Computed values

Compound; Symmetry; System; Functional; Remark; Result
amorphous mixed oxide of indium, gallium and zinc in the atomic proportions 5:1:6; -; mean spectrum of 8 random O atoms, sample 7, generated by quenching, no defect introduced, smeared by 1 eV, energy axis anchored to the peak position measured for ZnO; r²SCAN with a full core hole; "not checked against measurements; a learned potential made the glass"; "absolute height of the 1st of 2 peaks in the oxygen K-edge absorption spectrum 0.97 Mb; O K-edge XAS peak cross-section (peak 2 of 2) 0.78 Mb"
fluorinated α-Al2O3(0001), with 15.3 bridging F per nm²; -; recoil ejection of AlF3 from the surface, kick along the outward normal to the group AlF3 as a whole with ligands that it shared with its neighbours, which has 3 Al-O and 3 F-Al bonds to the surface and whose Al lies 0.84 Å below the highest atom, 1.37 nm² cell at 0 K; PBEsol on r²SCAN geometries; not checked against measurements; unrelaxed removal energy of neutral AlF3 (all atoms fixed) 8.39 eV
interstitial Al in amorphous Ta36Si14N50; -; largest interstitial voids as initial sites, relaxed, arithmetic mean over sites; r²SCAN; "this method missed its lab check; a learned potential made the glass; the glass settled further at some sites; an estimate, as the glass settled further at some sites; single hops understate the barrier to diffusion"; transition-state solution energy for the easiest hop, relative to bulk aluminum 1.10 eV
Mg diffusion along the Σ3 (111)[1-10] symmetric tilt grain boundary in fcc Cu; -; -; RPBE; the same calculation in r2SCAN missed its lab check; energy change on segregation from the lowest-energy site in bulk Cu (negative if energetically favourable) 0.00 eV
Ge(110) covered by 1 ML F (one per top Ge atom); -; "etch step (*Ge)GeF3 + H(g) → *Ge• + GeHF3(g) (H• breaking the last Ge-Ge back bond; once the site has reacted with 2 F2), lateral cell area of 1.36 nm²"; r²SCAN+rVV10; not checked against measurements; E_ads before reaction (negative = bound) -0.05 eV
Cl elimination from adsorbed cyclo[C(CH3)(SiCl3)CHCHCHCH] to cyclo[C(CH3)(SiCl2)CHCHCHCH]* and Cl* on the ZrSi2(021) surface terminated by Si (axes c < a < b); -; -; rev-vdW-DF2; this method missed its lab check; "barrier height from the adsorbed reactant to the transition state 1.09 eV; transition-state energy relative to the gas-phase reactant -0.03 eV"
amorphous In-Ga oxide (In:Ga = 1:1); -; "O atom (bonded to 2 In and 1 Ga; 3.13 Å from the defect) at an O vacancy (charge 0; the missing O was bonded to 3 In and 1 Ga; nearest metals In at 1.6 Å, In at 2.0 Å, Ga at 2.4 Å, In at 2.4 Å and In at 3.7 Å)"; r²SCAN; "not checked against measurements; a learned potential made the glass; with the core hole its sign may differ"; "initial-state ΔBE(O 1s) vs. the O mean in the defect-free film 0.04 eV; initial-state ΔBE(O 1s) vs. the same atom without the defect -0.01 eV"
zircon (ZrSiO4); -; V_{O}, charge +1, spin 1/2, about Cs symmetry, nucleus: O with 1 Si at 1.63 Å and 2 Zr at 2.16 to 2.23 Å, 3.51 Å from the atom with the most spin, mean of 2 alike; r²SCAN on HSE06 geometries; "this charge is never the stable one; in a test radical the isotropic part was over 25% off the all-electron value"; "isotropic ¹⁷O hyperfine constant A_iso -6.14 MHz; A_dip(¹⁷O) (A∥ = A_iso + 2A_dip) -2.69 MHz"
Mo3Al; Pm-3n; Au migration by the vacancy mechanism, on Mo's site, paired with a vacancy of Mo, rich limits set by the pure elements or spontaneous vacancies, ignoring other compounds; RPBE on r²SCAN geometries; "the same calculation in r2SCAN missed its lab check; an upper bound; diffusion in real samples may be far faster"; "activation energy of diffusion with equilibrium vacancies, Mo-rich 5.13 eV; activation energy of diffusion with equilibrium vacancies, Al-rich 4.83 eV"
hydroxylated α-quartz SiO2(0001) with 9.7 geminal silanols per nm²; -; etch step (*O)2SiF2 + HF(g) + NH3(g) → (*O)SiF3 + *OH + NH3(g) (HF breaking the Si-O back bond, with NH3 as the proton's relay), lateral cell area of 1.44 nm²; ωB97M-V//r²SCAN+rVV10 with a CCSD(T) cluster correction; "r2SCAN+rVV10 missed its lab check on barriers; a barrierless path may exist; a higher saddle may lie on the way; the saddle covers only a later part of the step"; "activation barrier relative to the adsorbed state 1.04 eV; energy of the TS referenced to the separated reactants -0.24 eV"
Ta substituting for Si at the coincidence interface of Si-terminated CoSi2(111) with Ta-terminated WC-type TaN(0001); -; 1 solute per 0.86 nm², 7:12 surface unit cell match, twist angle 10.9°, TaN strain -2.2% and -2.2%; RPBE; "the same calculation in r2SCAN missed its lab check; an idealized interface, with no sites tried inside the TaN; the conductor would break within itself first"; effect of solute on work of separation, per solute atom, Rice-Wang (positive = cohesion-enhancing, negative = embrittling), CoSi2-side fracture surface carrying the solute 0.25 eV
In-Ga-O in the amorphous phase (In:Ga at. ratio 3:1); -; "Ga atom (neighbours O at 1.87, 1.87, 1.94, 1.99 and 2.07 Å; nearest metal In at 3.20 Å), non-defective cell, melt-quench realization 5"; r²SCAN; "not checked against measurements; a learned potential made the glass"; initial-state ΔBE(Ga 1s) vs. the Ga mean in the defect-free film 0.21 eV
AlN(10-10), with one F on each top Al and one H on each top N; -; "Cl atom (in ClH2Si; bonded to Si) of reacted SiH2Cl2 (split into ClFH2Si (with F from the slab, with no bond to the surface) and Cl (on Al)), coverage 1.08 per nm²"; r²SCAN+rVV10; other products may be lower; "Cl–Si bond length 2.04 Å; height above the topmost non-hydrogen atom of the adsorbate-free surface 1.9 Å"
hydroxyl-covered hexagonal La2O3(0001) bearing 10.0 OH groups per square nanometer; -; "Hf atom (in C9H24HfN3; bonded to 3 N, and to 2 O of the surface) of the adsorbed product of the step O-H* + Hf(NEtMe)4 → O-Hf(NEtMe)3* + HNEtMe, surface coverage 0.83 nm⁻²"; r²SCAN on r²SCAN+rVV10 geometries; "one of several forms of this termination; the surface is metastable, as it has a lower form; the product may have lower forms; a little less sure, as it converged slowly"; "final-state Bader charge of Hf, including the core-hole charge 2.50 e; number of electrons gained by the adsorbate on core-hole formation from Bader analysis, which overestimates the charge transfer 0.34"
diffusion of the pair of substitutional Mn and a vacancy on Al sites along the Σ3 (112)[1-10] symmetric tilt grain boundary in CsCl-type IrAl; -; -; GGA-PBEsol; not checked against measurements; "diffusion barrier along [1-10] 2.45 eV; diffusion barrier along [11-1] 3.48 eV; lowest activation energy for migration along the boundary minus that in the bulk -0.67 eV; migration barrier in the easiest direction minus the bulk's, plus the segregation energy -0.24 eV"
interstitial Y in amorphous Ta3N5; -; E_F = E_g/2 above the VBM; DD-PBE0 on r²SCAN geometries; "not checked against measurements; a learned potential made the glass"; q of the most stable charge state 3 e
wurtzite gallium nitride; -; (V_{Ga} + Sc_{Ga}) complex, in the q = -3 charge state; r²SCAN; -; "Bader charge of one N atom 1.4 Å from the defect center -1.62 e; Bader charge of one N atom 2.1 Å from the defect center -1.60 e; N Bader charge averaged over 2 atoms located 2.7 Å from the center of the defect -1.68 e; Ga Bader charge averaged over 2 atoms located 2.8 Å from the center of the defect 1.60 e; N Bader charge averaged over 2 atoms located 3.2 Å from the center of the defect -1.58 e; Ga Bader charge averaged over 2 atoms located 3.5 Å from the center of the defect 1.61 e"
CH3C(=NCH3)NHCH3 adsorbed on CoSi2(110) with mixed Co/Si termination; -; HMe-amd: N,N'-dimethylacetamidine; rev-vdW-DF2; -; "closest N(ads)–Si(surf) contact 1.77 Å; closest C(ads)–Si(surf) contact 1.94 Å; closest N(ads)–Co(surf) contact 2.10 Å; length of the longest C-N bond within the adsorbed species 1.56 Å; internal C-C bond length of the adsorbate 1.52 Å"
O-doped wurtzite AlN with O on 6.25% of anion sites and charge-compensating vacancies on 2.08% of cation sites; -; (0001) film at -2% biaxial strain, Al47N45O3 cell, lowest unconstrained path found for polarization reversal in 48 formula units; GGA-PBEsol; not checked against measurements; polarisation switching barrier 89.7 meV per formula unit
osmium monosilicide; #221; unsupported 0.83-nm-thick nanosheet with (110) faces, made, 4-atomic-layer-thick film; PBEsol on rescaled r²SCAN geometries; not checked against measurements; "excess energy with respect to bulk at 0 K 0.394 eV atom⁻¹; excess energy per unit nominal surface area at 0 K 2.07 J/m²"
o-hafnium oxide; #29; N_{O}, O site in a shell of 3 Hf, mean radius 2.10 Å, charge states +4 and +3 with net moments of 1 μB and 0 μB respectively; HSE; "it has rearranged away from the named sites; one charge is never the lowest (negative U); such values missed their lab check"; "E_rel (q = +4, from the q = +3 geometry) 1.34 eV; Huang–Rhys factor on the q = +4 potential energy surface, starting from the q = +3 structure 35; 1D effective phonon energy ħΩ, charge +4, +4/+3 CCD 34 meV; E_rel (q = +3, from the q = +4 geometry) 1.42 eV; Huang–Rhys factor on the q = +3 potential energy surface, starting from the q = +4 structure 38; 1D effective phonon energy ħΩ, charge +3, +4/+3 CCD 33 meV"
In-Ga-O in the amorphous phase (In:Ga at. ratio 1:5); -; "O atom (neighbours Ga at 1.84 Å (which has 4 O), Ga at 1.89 Å (4 O), In at 2.20 Å (5 O); 2.44 Å from the defect) at an O vacancy (charge +2; the missing O was bonded to 3 Ga; nearest metals Ga at 2.1 Å, Ga at 2.6 Å, Ga at 2.7 Å, Ga at 3.1 Å and Ga at 3.4 Å)"; r²SCAN with half a core hole; "such values missed their lab check; a learned potential made the glass; includes a lasting rearrangement of the glass"; "change in oxygen K-edge X-ray absorption onset energy from that of the same atom without the defect 0.48 eV; O K-edge XAS spectral centroid relative to that of the same atom in the absence of the defect -0.37 eV"
hexagonal germanium dioxide; -; (Y_{Ge} + P_{Ge}) complex, in the q = 0 charge state; r²SCAN; -; "Bader charge of one O atom 0.8 Å from the defect center -1.51 e; Bader charge of one O atom 2.1 Å from the defect center -1.45 e; net Bader charge of one oxygen atom located 2.7 Å from the center of the defect, for the lower-valued of 2 kinds of site there -1.44 e; partial charge q from Bader analysis of one O atom 2.7 Å away from the defect center, the higher in signed value of 2 types there -1.31 e; Bader charge of one O atom 2.8 Å from the defect center -1.26 e; Bader charge of one O atom 2.9 Å from the defect center -1.29 e"
amorphous In-Ga-Zn oxide (In:Ga:Zn = 1:1:2); -; O atom (bonded to 2 In and 2 Zn at 2.01 to 2.21 Å), defect-free, quenched sample 8; HSE06 on r²SCAN geometries; "such values missed their lab check; a learned potential made the glass"; ¹⁷O QCC (C_Q) 3.57 MHz
the reaction Ir(CH2CHCH2)(CO)3* → Ir(CH2CHCH2)(CO)2* + CO* on Ir(111) precovered with 7.4 O per nm²; -; 1.61 nm² cell; rev-vdW-DF2; "this method missed its lab check on clean surfaces' barriers; a ligand is bound by another atom than usual; an adsorbed state may be short-lived"; barrier height from the adsorbed reactant to the transition state 0.07 eV
ZnO (P63mc) at a doping level of 1.2×10²¹ cm⁻³ (2.78% substitution of Zn by Bi); -; neutral dopants on a regular lattice, r2SCAN cell of the dopant-free crystal, SOC off; TASK on r²SCAN geometries; the same calculation in HSE06 missed its lab check; "conductivity effective mass along c (pristine host, rigid-band model, same electron density) 0.447 m₀; optical effective mass normal to c of the undoped host at the same electron density in the rigid-band approximation 0.467 m₀"
otherwise H-covered Si(110); -; band of the rock of SiH3 bonded to Si (2 modes per cell) at the reacting site after the step Si2H6(g) → Si2H5* + H* (at two bonded surface atoms (bare Si and bare Ge)), 1.3 nm² cell; r²SCAN+rVV10; the product may have lower forms; proportion of the band due to the named motion 67 %
Ba5Ti4O13; #42; -; DD-PBE0 on r²SCAN+rVV10 geometries; -; theoretical band gap 3.77 eV
hydroxylated wurtzite ZnO(0001), with 5.6 bridging OH per nm²; -; "surface O atom (bonded to H and Zn, and to Si of the adsorbate; 0.6 Å above the adsorbate-free surface's top heavy atom) beside intact adsorbed trisilylamine, coverage 0.92 per nm²"; r²SCAN ΔSCF on r²SCAN+rVV10 geometries; "its lab check passed, but had no case like this; the slab has an unscreened polarization field; the slab's own field lowers the top's lines by roughly 0.2 eV against the substrate's; at best metastable, as a reacted form is lower; a bond of the surface opens"; "binding energy E_b of the oxygen 1s level with respect to the vacuum level of the surface without adsorbates (calibrated to one measured line) 535.50 eV; O 1s CLS relative to the substrate component 2.23 eV; ΔBE_initial(O 1s) vs. substrate peak 1.02 eV"
antipolar orthorhombic (Pbca) ZrO2 with Ba on 6.25% of the cation sites and compensating vacancies on 3.12% of the O sites; -; clamped to the polar phase's (111) plane at -2% biaxial strain, in its own lowest orientation, one quasi-random Zr30Ba2O62 cell; r²SCAN+rVV10; not checked against measurements; "shortest lattice parameter of the pseudocubic cell 5.001 Å; second-longest pseudocubic lattice parameter 5.125 Å; longest edge of the pseudocubic cell 5.278 Å"
InGaZnO4 (amorphous, surface OH: 6.9 nm⁻²); -; "band of the bend of OH bonded to Al and In (the lower in wavenumber of 2 such; one mode per cell) at the reacting site after the step O-AlCl2* + H2O → O-AlCl(OH)* + HCl (earlier: AlCl3 monomer binds at O-H and loses Cl as HCl), lateral cell size 1.2 nm²"; GGA-PBEsol; "not checked against measurements; one small patch, and a learned potential made the glass; the product may have lower forms"; surface-normal component of the infrared intensity per cell 47 km/mol
wurtzite AlN (0001) slab model (space group P63mc, 7 cation layers, no substrate); -; 2×2 supercell, 3 OH⁻ added on the face P points toward and 3 H⁺ on the opposite face, 1 substitutional La_Al per 33 Å² in the outermost cation layer of the face P points toward; r²SCAN on r²SCAN+rVV10 geometries; "not checked against measurements; includes a lasting rearrangement of the host"; solution energy (taking up rock-salt LaN and giving off wurtzite AlN) -1.806 eV per La